First-principles data

Compound, Space group, Case, Theory, Remark, Result, experiment
LaCu₂InGe, "P4/nmm, #129", -, r²SCAN, -, average volume per atom 19.6 Å^3/atom, -
Ba₂SrAl₂SnO₉, "P3̄m1, #164", -, MACE-MPA-0 (machine-learned potential), -, E_form -2.56 eV per atom, -
Mg8Pd2Sn3, Cmmm, "(100) surface, 13.0 Å film", r²SCAN, -, surface energy γ 0.56 J/m², -
Ti₂CoAl(112̄0) surface, "R3m, #160", film 7.1 angstroms in thickness, r²SCAN, doubtful, work function Φ 3.44 eV, -
WCo3Al2, P4/mmm, "(110) surface, 7.7 Å film", LDA (VWN), -, average DOS within approximately ±0.2 eV of the Fermi level 0.858 states/eV per atom, -
Pd₂CuAl₄, "P4/mmm, #123", "Ge_Al defect, 1/16 substitution", r²SCAN, -, substitution energy E_sub 1.06 eV, -
Pd₄Au₂Cu₅(100) surface, "C2/m, #12", film 19.2 angstroms in thickness, PBEsol, -, surface energy γ 1.82 J/m², -
YCu₃Ga₂, "Cmmm, #65", "neutral V_Ga defect, relative to the pure elements, supercell of 36 atoms", BEEF-vdW, doubtful: it includes the strain energy of another functional's geometry, ΔEf 1.30 eV, -
Ge₂Si₁₃C, "Cm, #8", "neutral V_Si defect (site 6 of 13), relative to the pure elements, supercell of 32 atoms", HSE06, doubtful: it includes the strain energy of another functional's geometry, ΔEf 3.85 eV, -
Pb₂As₃O₆Br, "P2₁/m, #11", "Sn_As defect (site 1 of 3), 1/12 substitution", BEEF-vdW, doubtful: it includes the strain energy of another functional's geometry, substitution energy E_sub 0.61 eV, -
V₂HfTa₂C₅, "R3m, #160", "neutral v_V defect (site 1 of 2), 40-atom supercell", r²SCAN, -, average outward relaxation of the first-neighbor shell around the defect 0.039 Å; maximum host-atom displacement Δr_max 0.108 Å, -
Ba₂SiO₂S₂(010) surface, "P2₁/m, #11", film 15.1 angstroms in thickness, HSE06, -, ⟨dNN⟩ 2.057 Å; separation of the film's two opposite outermost atomic planes 13.96 Å; minimum interatomic distance 1.615 Å, -
Ti6Ru5Ir, Immm, -, r²SCAN, -, lattice constant a 4.340 Å; cell parameter along the b axis 6.141 Å; lattice parameter c 13.02 Å, -
Ba₂Mg₆Sn₃(101̄0) surface, "P6̄2m, #189", film 22.7 angstroms in thickness, HSE06, -, work function Φ 3.01 eV, -
Sn3S4Se2, C2/m, -, HSE06@PBE, -, calculated bandgap energy 1.56 eV, -
alpha-Ta, -, -, HSEsol, -, calculated bandgap energy 0.00 eV, "band gap = 0 eV (a metal, no gap)"